DFT results

Calculations on tetragonal La$_{2}$Ni$_{4}$ZnSn$_{3}$ (P-4m2, #115) with r2SCAN yield a number of 3d electrons per zinc atom in filled states of 10, a zinc 3d band centre (filled states only, Fermi level at zero) of -7.25 eV, a number of 5s electrons per tin atom in filled states of 1.4, a tin 5s band centre (filled states only, Fermi level at zero) of -7.76 eV, a number of 5p electrons per tin atom in filled states of 3.0 and a tin 5p band centre (filled states only, Fermi level at zero) of -2.75 eV. With r2SCAN+rVV10, we obtain for monoclinic C$_{6}$H$_{6}$N$_{4}$O$_{4}$ (Cc, #9) a number of 2p electrons per nitrogen atom in filled states of 2.7 and an occupied N 2p band center relative to the valence band maximum of -6.91 eV. Calculations on monoclinic La$_{2}$Ru$_{2}$Al$_{3}$ (C2/m, #12) with r2SCAN yield a number of 3p electrons per aluminum atom in filled states of 2.0 and an aluminum 3p band centre (filled states only, Fermi level at zero) of -2.82 eV. Calculations on skutterudite Sn$_{3}$Ir$_{2}$Te$_{3}$ with r2SCAN+rVV10 yield a number of 5s electrons per tin atom in filled states of 1.5, an occupied Sn 5s band center relative to the valence band maximum of -7.34 eV, a number of 5p electrons per tin atom in filled states of 2.4, an occupied Sn 5p band center relative to the valence band maximum of -3.42 eV, a number of 5d electrons per iridium atom in filled states of 8.1 and an occupied Ir 5d band center relative to the valence band maximum of -3.02 eV. With r2SCAN, we obtain for orthorhombic VCoRuIr (Pmmm, #47) a number of 5d electrons per iridium atom in filled states of 7.9 and an iridium 5d band centre (filled states only, Fermi level at zero) of -3.66 eV. Calculations on tetragonal La$_{2}$MgAu$_{4}$Al$_{3}$ (P-4m2, #115) with r2SCAN yield a number of 5d electrons per lanthanum atom in filled states of 2.2, a lanthanum 5d band centre (filled states only, Fermi level at zero) of -2.19 eV, a number of 4f electrons per lanthanum atom in filled states of 0.1, a lanthanum 4f band centre (filled states only, Fermi level at zero) of -1.88 eV, a number of 5d electrons per gold atom in filled states of 9.6 and a gold 5d band centre (filled states only, Fermi level at zero) of -5.23 eV. Calculations on Rb2Np3O8(TeO3)2 (P-1) with r2SCAN+U yield a number of 4p electrons per rubidium atom in filled states of 6.0, an occupied Rb 4p band center relative to the valence band maximum of -8.73 eV, a number of 6d electrons per neptunium atom in filled states of 1.6, an occupied Np 6d band center relative to the valence band maximum of -3.39 eV, a number of 5f electrons per neptunium atom in filled states of 3.6 and an occupied Np 5f band center relative to the valence band maximum of -1.51 eV. Calculations on orthorhombic Cr$_{2}$CoIr (Pmm2, #25) with r2SCAN yield a number of 3d electrons per chromium atom in filled states of 5.0, a chromium 3d band centre (filled states only, Fermi level at zero) of -2.07 eV, a number of 3d electrons per cobalt atom in filled states of 7.8, a cobalt 3d band centre (filled states only, Fermi level at zero) of -2.10 eV, a number of 5d electrons per iridium atom in filled states of 8.0 and an iridium 5d band centre (filled states only, Fermi level at zero) of -3.42 eV. Calculations on tetragonal Sr$_{2}$Cu$_{4}$GeSb$_{3}$ (P-4m2, #115) with r2SCAN yield a number of 5s electrons per antimony atom in filled states of 1.7, an antimony 5s band centre (filled states only, Fermi level at zero) of -9.73 eV, a number of 5p electrons per antimony atom in filled states of 4.2 and an antimony 5p band centre (filled states only, Fermi level at zero) of -3.10 eV. With r2SCAN, we obtain for hexagonal CaInGa (P-6m2, #187) a number of 4p electrons per gallium atom in filled states of 2.6 and a gallium 4p band centre (filled states only, Fermi level at zero) of -2.88 eV. With r2SCAN, we obtain for orthorhombic Nb$_{2}$Ru$_{3}$Pd$_{3}$ (Pmmm, #47) a number of 4d electrons per niobium atom in filled states of 4.0, a niobium 4d band centre (filled states only, Fermi level at zero) of -3.05 eV, a number of 4d electrons per ruthenium atom in filled states of 7.3, a ruthenium 4d band centre (filled states only, Fermi level at zero) of -2.54 eV, a number of 4d electrons per palladium atom in filled states of 9.1 and a palladium 4d band centre (filled states only, Fermi level at zero) of -3.83 eV. Calculations on C12H13BF2O4 (P-1) with r2SCAN+rVV10 yield a number of 2p electrons per oxygen atom in filled states of 4.4, an occupied O 2p band center relative to the valence band maximum of -5.05 eV, a number of 2p electrons per fluorine atom in filled states of 5.5 and an occupied F 2p band center relative to the valence band maximum of -4.81 eV.